Q: What does evGW@r2SCAN give for Li3SbO4 [I4/mmm]?
A: The computed smallest direct gap is 5.309 eV.